First-principles data

Q: What does RPBE//rev-vdW-DF2 give for the reaction TiF4(g) + 11/4 Si3H8(g) → TiSi2(s) + 1/2 SiF2(g) + 3 SiH3F(g) + H2(g) + 11/4 SiH4(g) (remark: this method missed its lab check, putting depositions too far uphill)?
A: The reaction energy (electronic) is 0.19 eV, the reaction Gibbs energy at 200 °C with all gaseous species at partial pressures of 1 bar is -1.51 eV, the reaction Gibbs energy at 300 °C with all gaseous species at partial pressures of 1 bar is -1.83 eV and the reaction Gibbs energy at 400 °C with all gaseous species at partial pressures of 1 bar is -2.14 eV.